{"compound": "Mo thermal ALD on Mo(110) with MoOCl3 as the precursor and B2H6 as the co-reactant", "system": "doses: 10 Pa for 2 s then 100 Pa for 10 s, with 5 s purges", "method": "a mean-field microkinetic model on optB88-vdW//rev-vdW-DF2 (worse than guessing on published processes)", "remark": "this model missed its lab check", "lowest deposition temperature within the ALD window, scanned from 50 to 400 °C [°C]": 325, "upper temperature limit of the ALD window (scanned from 50 to 400 °C) [°C]": 400}
{"compound": "thermal ALD of Ni2Si on Ni-terminated δ-Ni2Si(100) (axes b < a < c) from Ni(dmap)2, then Si2Cl6, then H2", "system": "doses: 10 Pa for 2 s then 100 Pa for 10 s then 100 Pa for 10 s, with 5 s purges, dmap: 1-dimethylamino-2-propoxide", "method": "a mean-field microkinetic model on r2SCAN+rVV10//rev-vdW-DF2 (worse than guessing on published processes)", "remark": "this model missed its lab check; growth from the precursor alone may be false; the model has no sink for the precursor's carbon, so any that stays limits growth; some by-products' volatility is assumed; a dose's limit may be the assumed depth at some temperatures", "lowest deposition temperature within the ALD window, scanned from 50 to 400 °C [°C]": 225}
{"compound": "Ir thermal ALD on Ir(111) with IrCl(CO)3 as the precursor and H2O2 as the co-reactant", "system": "doses: 10 Pa for 2 s then 100 Pa for 10 s, with 5 s purges", "method": "a mean-field microkinetic model on r2SCAN+rVV10//rev-vdW-DF2 (worse than guessing on published processes)", "remark": "this model missed its lab check; the model has no sink for the precursor's carbon, so any that stays limits growth; near this end, growth may be false, as it's under a layer whose volatility is assumed", "lowest deposition temperature within the ALD window, scanned from 50 to 400 °C [°C]": 225}
{"compound": "thermal ALD of RuSi on Ru/Si-terminated CsCl-type RuSi(110) from Ru(chd)(CO)3, then SiHCl3, then H2", "system": "doses: 10 Pa for 2 s then 100 Pa for 10 s then 100 Pa for 10 s, with 5 s purges, chd: 1,3-cyclohexadiene", "method": "a mean-field microkinetic model on optB88-vdW//rev-vdW-DF2 (worse than guessing on published processes)", "remark": "this model missed its lab check; growth from the precursor alone may be false; the model has no sink for the precursor's carbon, so any that stays limits growth; some by-products' volatility is assumed; a dose's limit may be the assumed depth at some temperatures", "lowest deposition temperature within the ALD window, scanned from 50 to 400 °C [°C]": 325}
{"compound": "thermal ALD of WSi2 on Si-terminated tetragonal WSi2(112) using WCl5 and then SiH2Cl2", "system": "doses: 10 Pa for 2 s then 100 Pa for 10 s, with 5 s purges", "method": "a mean-field microkinetic model on rev-vdW-DF2 (worse than guessing on published processes)", "remark": "this model missed its lab check; some by-products' volatility is assumed; whether it grows is reversed if a metal atom can join or leave the film with one halogen; saturation is unsure, as dense layers rebuild the surface; rests on which adsorbates are assumed to crowd each other; the precursor may go on decomposing, so the real window may end far lower; the film may be impure; by-products leave only because the model's crowding weakens their binding; a dose's limit may be the assumed depth at some temperatures; near this end, the cycles swing, perhaps falsely, and their mean is taken", "lowest deposition temperature within the ALD window, scanned from 50 to 400 °C [°C]": 375}
{"compound": "thermal ALD of Rh on Rh(211) from Rh(CH2CHCH2)3, then O2, then H2", "system": "doses: 10 Pa for 2 s then 100 Pa for 10 s then 100 Pa for 10 s, with 5 s purges", "method": "a mean-field microkinetic model on rev-vdW-DF2 (worse than guessing on published processes)", "remark": "this model missed its lab check; every site acts as a step edge in the model; the precursor already loosens a ligand as it lands; the model has no sink for the precursor's carbon, so any that stays limits growth; saturation is unsure, as dense layers rebuild the surface; the precursor may go on decomposing, so the real window may end far lower; the film may be impure", "lowest deposition temperature within the ALD window, scanned from 50 to 400 °C [°C]": 50}
{"compound": "thermal atomic layer deposition of ruthenium on Ru(0001) with (ethylbenzene)(1,3-butadiene)ruthenium (EBBDRu) as the precursor and O3 as the co-reactant", "system": "doses: 10 Pa for 2 s then 100 Pa for 10 s, with 5 s purges, PhEt: ethylbenzene", "method": "a mean-field microkinetic model on rev-vdW-DF2 (worse than guessing on published processes)", "remark": "this model missed its lab check; the precursor already loosens a ligand as it lands; the model has no sink for the precursor's carbon, so any that stays limits growth; rests on which adsorbates are assumed to crowd each other; the precursor may go on decomposing, so the real window may end far lower; the film may be impure; near this end, may be a numerical spike", "lowest deposition temperature within the ALD window, scanned from 50 to 400 °C [°C]": 300}
{"compound": "thermal ALD of MoSi2 on Si-terminated tetragonal MoSi2(112) from MoI4, then SiH4", "system": "doses: 10 Pa for 2 s then 100 Pa for 10 s, with 5 s purges", "method": "a mean-field microkinetic model on rev-vdW-DF2 (worse than guessing on published processes)", "remark": "this model missed its lab check; growth from the precursor alone may be false; saturation is unsure, as dense layers rebuild the surface; rests on which adsorbates are assumed to crowd each other; the precursor may go on decomposing, so the real window may end far lower; the film may be impure; a dose's limit may be the assumed depth at some temperatures", "lowest deposition temperature within the ALD window, scanned from 50 to 400 °C [°C]": 275, "upper temperature limit of the ALD window (scanned from 50 to 400 °C) [°C]": 375}
{"compound": "thermally driven atomic layer deposition of RhSi on RhSi(011) (MnP prototype, b < a < c, Si termination) with the Rh(CH2CHCH2)3 half-cycle followed by the SiH2I2 half-cycle", "system": "doses: 10 Pa for 2 s then 100 Pa for 10 s, with 5 s purges", "method": "a mean-field microkinetic model on optB88-vdW//rev-vdW-DF2 (worse than guessing on published processes)", "remark": "this model missed its lab check; growth from the precursor alone may be false; the precursor already loosens a ligand as it lands; the model has no sink for the precursor's carbon, so any that stays limits growth; a dose's limit may be the assumed depth at some temperatures", "lowest deposition temperature within the ALD window, scanned from 50 to 400 °C [°C]": 150}
{"compound": "thermal ALD of CoSi2 on Si-terminated CoSi2(111) using Co(Me-amd)2 followed by SiH4", "system": "doses: 10 Pa for 2 s then 100 Pa for 10 s, with 5 s purges, Me-amd: N,N'-dimethylacetamidinate", "method": "a mean-field microkinetic model on RPBE//rev-vdW-DF2 (worse than guessing on published processes)", "remark": "this model missed its lab check; growth from the precursor alone may be false; the precursor already loosens a ligand as it lands; the model has no sink for the precursor's carbon, so any that stays limits growth; a dose's limit may be the assumed depth at some temperatures", "lowest deposition temperature within the ALD window, scanned from 50 to 400 °C [°C]": 325}
{"compound": "RhAl film grown by thermal ALD from successive Rh(CH2CHCH2)3, AlI3 and H2 exposures, in that order, on Al/Rh-terminated RhAl(110)", "system": "doses: 10 Pa for 2 s then 100 Pa for 10 s then 100 Pa for 10 s, with 5 s purges", "method": "a mean-field microkinetic model on optB88-vdW//rev-vdW-DF2 (worse than guessing on published processes)", "remark": "this model missed its lab check; the model has no sink for the precursor's carbon, so any that stays limits growth", "lowest deposition temperature within the ALD window, scanned from 50 to 400 °C [°C]": 200}